BaSrGe2N4 (I-4, no. 82) was studied in DFT (PBEsol), where its mean electronic relative permittivity equals 6.146, its long-wavelength refractive index (mean over directions) equals 2.479 and its birefringence (extraordinary less ordinary index) equals -0.130.
Au3Ag4Sn2 (C2/m, no. 12) was studied in HSE06 hybrid DFT (remark: doubtful: it includes the strain energy of another functional's geometry), where its formation energy equals -0.1 eV/atom.
Within DFT-LDA, the γ-MnO2(001) surface (C2/m, no. 12) (15.0 Å film) (remark: not the ground state) is found to have a net magnetic moment of 1.0 μB/atom.
Within DFT (PBEsol), a Ga-for-Si substitution in ZnSiO3 (Ibam, no. 72) (1 in 8) (remark: doubtful: the moment doesn't fit the electron count, so bands are partly filled on this k-mesh) is found to have a net spin moment of the cell of 0.807 μB and a largest spin moment on one atom of 0.187 μB.